DFT results

With r2SCAN, we obtain for La4Ga3Si5 [Cm] a mean distance between the La site and its first-shell neighbors of 3.279 Å.